Computed values

We ran r2SCAN+rVV10 on Ni substituting for Au (site 2 of 2) in Tl2Au4S3 (Pmmn) (1 in 16) and found that its energy of substitution is 0.54 eV.
We ran PBEsol+D3(BJ) on the (110) face of tetragonal Mg4Au3Ga intermetallic (P4/mmm) (11.6-Å-thick slab) and found that its vacuum work function is 4.09 eV.